Computed values

r2SCAN+rVV10 gives the reaction Sn(NMe2)4 → Sn(NMe2)3* + NMe2* (dissociative adsorption) on bare α-quartz SiO2(0001), closed by siloxane bridges (periodic surface cell, 1.44 nm²) a TS distance between the Sn and O atoms that become bonded of 2.02 Å, a TS distance between the N and Si atoms that become bonded of 1.71 Å, a transition-state interatomic distance of the Sn–N bond broken in the reaction of 3.88 Å, a transition-state interatomic distance of the O–Si bond broken in the reaction of 2.66 Å and a lower limit of the transition-state imaginary frequency of 28 cm⁻¹.